First-principles data

Within GFN1-xTB (tight binding), zinc-blende SiGe is found to have a bulk modulus of 76 GPa.